DFT results

According to HSE06 with spin–orbit coupling, the GaAs$_{1-x}$Sb$_{x}$ (x = 0.0625)/Ge heterojunction on a (110) MgS$_{0.9375}$Te$_{0.0625}$ substrate (remark: this method failed a lab check: barrier for electrons) has a conduction-band offset (second layer minus the first layer) of 0.0149 eV.